According to DFT (r2SCAN), the (001) surface of AlCu<sub>2</sub> [Cmcm] (6.4 Å film) has a mean nearest-neighbor separation of 2.530 Å, a separation of the film's two opposite outermost atomic planes of 4.435 Å and a shortest interatomic contact of 2.524 Å. At the hybrid DFT (HSE06) level, the (11-20) surface of HgMgTe<sub>4</sub>Zn<sub>2</sub> [P3m1] (8.8 Å film) shows a mean nearest-neighbor separation of 2.657 Å, a separation of the film's two opposite outermost atomic planes of 7.421 Å and a shortest interatomic contact of 2.583 Å. According to hybrid DFT (HSE06), the (100) surface of Sr2ScO3F [P4/nmm] (6.0 Å film) has a mean nearest-neighbor separation of 2.156 Å, a separation of the film's two opposite outermost atomic planes of 4.209 Å and a shortest interatomic contact of 1.955 Å. According to DFT (PBEsol), the (10-11) surface of Fe<sub>6</sub>Ge<sub>4</sub>Mg [R-3m] (4.2 Å film) has a mean nearest-neighbor separation of 2.367 Å, a separation of the film's two opposite outermost atomic planes of 2.940 Å and a shortest interatomic contact of 2.273 Å. According to hybrid DFT (HSE06), the (001) surface of SeSr<sub>3</sub>Te<sub>2</sub> [Immm] (6.9 Å film) has a mean nearest-neighbor separation of 3.192 Å, a separation of the film's two opposite outermost atomic planes of 4.780 Å and a shortest interatomic contact of 3.084 Å. According to r2SCAN+rVV10, an isolated sheet of F<sub>6</sub>FeY [C2/m] (1 layer) has a mean nearest-neighbor separation of 1.967 Å, a distance between the outermost atomic planes of 2.553 Å and an a-axis length of 6.504 Å. According to DFT (r2SCAN), the (10-10) surface of Ba2MgSn6 [P-3m1] (6.0 Å film) has a mean nearest-neighbor separation of 3.074 Å, a separation of the film's two opposite outermost atomic planes of 4.498 Å and a shortest interatomic contact of 2.900 Å. At the DFT (r2SCAN) level, the (110) surface of CaCuIrLa [Amm2] (8.6 Å film) shows a mean nearest-neighbor separation of 2.704 Å, a separation of the film's two opposite outermost atomic planes of 7.295 Å and a shortest interatomic contact of 2.504 Å.